formula  space group  system  functional  remark  energy of the lowest plasmon for the best-conducting or the mean polarisation [eV]
S1 Se2 Zr2  No. 12  -  r²SCAN, for the best-conducting or the mean polarisation  above a zero of ε1 at 1.97 eV that is too damped to count  19.49
A15 Cr3Si  -  -  r²SCAN, for the best-conducting or the mean polarisation  above a zero of ε1 at 0.59 eV that is too damped to count  22.04
Mg4FeRh5  P4/mmm  -  r²SCAN, for the best-conducting or the mean polarisation  above a zero of ε1 at 7.50 eV that is too damped to count  15.36
C2 Hf3 O1  No. 12  wavelength: 633, thickness: 10  PBEsol, for the best-conducting or the mean polarisation  above a zero of ε1 at 2.32 eV that is too damped to count  19.29
Ba4 Nb25 O40  No. 10  wavelength: 633, thickness: 10  PBEsol, for the best-conducting or the mean polarisation  above a zero of ε1 at 0.63 eV that is too damped to count  12.51
In1 Rh1 Sc2  No. 123  -  r²SCAN+rVV10, for the best-conducting or the mean polarisation  above a zero of ε1 at 0.96 eV that is too damped to count  12.54
Ga8 Se1  No. 139  wavelength: 555, thickness: 200  PBEsol, for the best-conducting or the mean polarisation  -  13.56
L21 PrCu2In  -  -  r²SCAN, for the best-conducting or the mean polarisation  above a zero of ε1 at 1.33 eV that is too damped to count  12.34
B1 Fe1 Tb1  No. 129  -  r²SCAN, for the best-conducting or the mean polarisation  above a zero of ε1 at 1.44 eV that is too damped to count  15.18
LaTh4N5  I4/m  -  r²SCAN, for the best-conducting or the mean polarisation  -  2.36
Ca5 Ge1 Si2  No. 140  wavelength: 555, thickness: 200  PBEsol, for the best-conducting or the mean polarisation  above a zero of ε1 at 0.31 eV that is too damped to count  12.08
Ni3 Si2 Zn1  No. 1  -  r²SCAN, for the best-conducting or the mean polarisation  above a zero of ε1 at 0.73 eV that is too damped to count  19.69
Hf5 Sn4  No. 193  -  r²SCAN, for the best-conducting or the mean polarisation  above a zero of ε1 at 1.39 eV that is too damped to count  16.63
Ge3 Ti2 Zr3  No. 193  -  r²SCAN+rVV10, for the best-conducting or the mean polarisation  above a zero of ε1 at 1.01 eV that is too damped to count  17.82
ordered Hf0.25Ti0.75C  No. 65  -  r²SCAN, for the best-conducting or the mean polarisation  above a zero of ε1 at 0.88 eV that is too damped to count  11.14
Os3 Si7  No. 229  -  r²SCAN, for the best-conducting or the mean polarisation  above a zero of ε1 at 1.85 eV that is too damped to count  21.53
O1 Sc6 Sn2  No. 225  -  r²SCAN, for the best-conducting or the mean polarisation  above a zero of ε1 at 0.32 eV that is too damped to count  13.96
Ca9Mg4Ni  P63/mmc  -  r²SCAN, for the best-conducting or the mean polarisation  -  9.33
Hf1 Ni1 P1  No. 62  -  r²SCAN, for the best-conducting or the mean polarisation  above a zero of ε1 at 0.79 eV that is too damped to count  20.69
YPt2Sn  P63/mmc  wavelength: 555, thickness: 200  PBEsol, for the best-conducting or the mean polarisation  above a zero of ε1 at 2.11 eV that is too damped to count  12.92
Al1 V4 W3  No. 47  -  r²SCAN, for the best-conducting or the mean polarisation  above a zero of ε1 at 2.73 eV that is too damped to count  22.85
C5 Nb5 Zr1  No. 12  -  r²SCAN, for the best-conducting or the mean polarisation  above a zero of ε1 at 0.95 eV that is too damped to count  22.41
BaSrZrNbO6  F-43m  -  r²SCAN, for the best-conducting or the mean polarisation  -  1.64
Cu1 Nd3 O1  No. 63  -  r²SCAN, for the best-conducting or the mean polarisation  above a zero of ε1 at 0.92 eV that is too damped to count  11.98